Crystal  Space group  System  Functional  Remark  Electron affinity [eV]
La2NSeF  C2/m  (110) surface, 7.6 Å film  r²SCAN  doubtful: the cells may differ in a second way, such as a distortion that only some of them made, so their differences needn't come from the stated change  1.41
orthorhombic AgTlS(010) slab  #62  film 4.3 angstroms in thickness  HSE  -  2.23